DFT results

VMoCr2C2 in Pm by GGA-PBEsol -> lowest ω<sub>opt</sub>(Γ) (< 0 if imaginary) 167.2 cm^-1
tetragonal SrAu<sub>3</sub>Pb in P4/nmm, no. 129 by SevenNet-0 (machine-learned potential) -> lowest ω<sub>opt</sub>(Γ) (< 0 if imaginary) -40.47 cm^-1
GdC2 in C2/m by GGA-PBEsol -> lowest ω<sub>opt</sub>(Γ) (< 0 if imaginary) 100.6 cm^-1
rhombohedral ordered Al<sub>0.5</sub>Ga<sub>0.5</sub> in R-3m, no. 166, -0.5% (0001) biaxial strain by r²SCAN (remark: doubtful: the k-mesh, or the interpolation on it, may be too coarse) -> lowest ω<sub>opt</sub>(Γ) (< 0 if imaginary) 101.2 cm^-1
MoReIrGe in F-43m by GGA-PBEsol -> lowest ω<sub>opt</sub>(Γ) (< 0 if imaginary) 123.4 cm^-1
rhombohedral PdAg<sub>2</sub>Sn<sub>4</sub> in R-3m, no. 166 by PET-OMat-S (machine-learned potential) -> lowest ω<sub>opt</sub>(Γ) (< 0 if imaginary) 24.78 cm^-1
tetragonal WGeO<sub>4</sub> in P4/mmm, no. 123 by PET-OMat-S (machine-learned potential) -> lowest ω<sub>opt</sub>(Γ) (< 0 if imaginary) -171.2 cm^-1
orthorhombic Ni<sub>5</sub>Si<sub>3</sub> in Cmmm, no. 65 by PET-OMat-S (machine-learned potential) -> lowest ω<sub>opt</sub>(Γ) (< 0 if imaginary) -25.44 cm^-1
triclinic C<sub>10</sub>H<sub>20</sub>MgO<sub>12</sub> in P-1, no. 2, at p = 0.5 GPa by r2SCAN+D3(BJ) -> lowest ω<sub>opt</sub>(Γ) (< 0 if imaginary) 62.27 cm^-1
CuScTe2 in P-4m2 by r2SCAN+D3(BJ) -> lowest ω<sub>opt</sub>(Γ) (< 0 if imaginary) 78.54 cm^-1
cubic AgAl<sub>7</sub> in Fm-3m, no. 225 by EAM (force field) -> lowest ω<sub>opt</sub>(Γ) (< 0 if imaginary) 85.50 cm^-1
monoclinic NiCrF<sub>5</sub> in C2/c, no. 15 by MACE-MPA-0 (machine-learned potential) -> lowest ω<sub>opt</sub>(Γ) (< 0 if imaginary) 17.51 cm^-1
C9H4ClN3S2 in P21/c by rVV10 -> lowest ω<sub>opt</sub>(Γ) (< 0 if imaginary) 25.09 cm^-1
C2N4O4S3 in C2/c, at 3 GPa by PET-OMAD-S+D3(BJ) (machine-learned potential) -> lowest ω<sub>opt</sub>(Γ) (< 0 if imaginary) 58.96 cm^-1
Si2H2Cl4 in P21/c, at 1 GPa by HSE06+D3 -> lowest ω<sub>opt</sub>(Γ) (< 0 if imaginary) 38.13 cm^-1
K2Li2HfTe4 in C2/m by PET-OMAD-S+D3(BJ) (machine-learned potential) -> lowest ω<sub>opt</sub>(Γ) (< 0 if imaginary) 61.30 cm^-1
tetragonal IrNi<sub>8</sub> in I4/mmm, no. 139 by GGA-PBEsol -> lowest ω<sub>opt</sub>(Γ) (< 0 if imaginary) 146.9 cm^-1
tetragonal Ba<sub>5</sub>SrLa<sub>2</sub>Zn<sub>8</sub> in I4/mmm, no. 139 by PET-MAD-S 1.6 (machine-learned potential) -> lowest ω<sub>opt</sub>(Γ) (< 0 if imaginary) 29.98 cm^-1
cubic Ba<sub>3</sub>GeO in Pm-3m, no. 221 by LDA -> lowest ω<sub>opt</sub>(Γ) (< 0 if imaginary) 16.06 cm^-1
tetragonal MnFe<sub>3</sub>Te<sub>4</sub> in P-42m, no. 111 by SevenNet-0 (machine-learned potential) -> lowest ω<sub>opt</sub>(Γ) (< 0 if imaginary) 59.43 cm^-1
cubic Au<sub>4</sub>CuIn in F-43m, no. 216 by GGA-PBEsol -> lowest ω<sub>opt</sub>(Γ) (< 0 if imaginary) -56.49 cm^-1
triclinic C<sub>10</sub>H<sub>8</sub>Br<sub>2</sub>F<sub>2</sub>Sb<sub>2</sub>Pt in P-1, no. 2 by rVV10 -> lowest ω<sub>opt</sub>(Γ) (< 0 if imaginary) 31.38 cm^-1
tetragonal Be<sub>4</sub>ZnTe<sub>5</sub> in I-4m2, no. 119 by PET-OMat-S+D3(BJ) (machine-learned potential) -> lowest ω<sub>opt</sub>(Γ) (< 0 if imaginary) 51.39 cm^-1
GaAlP2 in P3m1, -2% biaxial strain in the (0001) plane by GGA-PBEsol -> lowest ω<sub>opt</sub>(Γ) (< 0 if imaginary) 85.21 cm^-1, one-third of the trace of the high-frequency dielectric tensor 9.394, zero-frequency electronic refractive index (directional average) 3.065
orthorhombic CoNiAgCu in Pmm2, no. 25 by LDA -> lowest ω<sub>opt</sub>(Γ) (< 0 if imaginary) 102.0 cm^-1
hexagonal CuZn<sub>2</sub>Ge in P6<sub>3</sub>/mmc, no. 194 by MACE-MPA-0 (machine-learned potential) -> lowest ω<sub>opt</sub>(Γ) (< 0 if imaginary) 30.67 cm^-1
TaCl3Br in C2/m by SevenNet-0+D3(BJ) (machine-learned potential) -> lowest ω<sub>opt</sub>(Γ) (< 0 if imaginary) 33.69 cm^-1
tetragonal CdTaNi<sub>2</sub> in P4/mmm, no. 123 by GGA-PBEsol -> lowest ω<sub>opt</sub>(Γ) (< 0 if imaginary) 90.40 cm^-1
tetragonal Ni<sub>4</sub>Zn<sub>5</sub> in I4/mmm, no. 139 by PET-OMat-S (machine-learned potential) -> lowest ω<sub>opt</sub>(Γ) (< 0 if imaginary) 117.0 cm^-1
orthorhombic Fe<sub>3</sub>PtNi<sub>4</sub> in Pmmm, no. 47 by EAM (force field) -> lowest ω<sub>opt</sub>(Γ) (< 0 if imaginary) 65.84 cm^-1
CaLaYCu6 in P6/mmm by r²SCAN -> lowest ω<sub>opt</sub>(Γ) (< 0 if imaginary) 48.74 cm^-1
orthorhombic GaBSbAs in Pmm2, no. 25 by PET-MAD-S 1.6 (machine-learned potential) -> lowest ω<sub>opt</sub>(Γ) (< 0 if imaginary) 103.4 cm^-1